Crystal; Functional; Distance to the nearest Cu atom (at the easiest hop's saddle) [Å]; Height above the clean surface's outermost atom (at the easiest hop's saddle) [Å]; Bader charge (at the easiest hop's saddle) [e]; Magnitude of its Hirshfeld spin moment (at the easiest hop's saddle) [μB]
individual Ir atom on the (110) surface of Cu; r²SCAN+rVV10; 2.35; 1.04; -0.57; 0.00